First-principles data

a mean-field microkinetic model on optB88-vdW//rev-vdW-DF2 (worse than guessing on published processes) run on NbSi2 film grown by thermal ALD from sequential NbF5 and Si2H6 exposures, in that order, on Si-terminated NbSi2(10-12), doses: 10 Pa for 2 s then 100 Pa for 10 s, with 5 s purges (remark: this model missed its lab check; saturation is unsure, as dense layers rebuild the surface; self-limited growth) finished: net Nb growth per cycle (100 °C) = 5.3 atoms/nm², net Si growth per cycle (100 °C) = 11 atoms/nm²